DFT results

We ran r2SCAN meta-GGA on Sr$_2$BaCa$_3$N$_2$Sb$_2$ [Fmmm, no. 69] and found that its V/N is 26 Å^3/atom.

We ran HSE06 hybrid DFT on tantalum incorporated on the niobium sublattice (TaNb) in NbW$_2$Mo [Fm-3m, no. 225] (doped with 12.5% tantalum) and found that its DOS within ~0.4 eV of E$_F$ is 0.375 states/eV per atom.

We ran PBEsol+D3(BJ) on the (11-20) surface of LiN3 [R-3m] (9.7 Å film) and found that its valence band maximum below the vacuum level is 5.9 eV.

We ran r2SCAN meta-GGA on YZrP$_2$ [R-3m, no. 166] and found that its unit cell dimension a is 3.851 Å and its unit cell dimension c is 19.09 Å.

When Nb$_2$CN(110) [Cmc2$_1$, no. 36] (8.2 Å thin film) is calculated with MS-B86bl, the work function φ is 2.6 eV.

We ran SG4 on the (010) surface of Cu2SiS3 [Fdd2] (11.0 Å film) (remark: doubtful: it includes the strain energy of another functional's geometry) and found that its surface energy per unit area is 0.4 J/m².

We ran r2SCAN+SOC on Hf$_2$Nb$_3$C$_2$N$_3$(100) [C2/m, no. 12] (9.2 Å thin film) (remark: doubtful: it includes the strain energy of another functional's geometry) and found that its surface energy per unit area is 3.7 J/m².

We ran r2SCAN+D3(BJ)+SOC on Sr$_2$IrAuIn$_4$ [Amm2, no. 38] and found that its DOS within ~0.4 eV of E$_F$ is 0.445 states/eV per atom.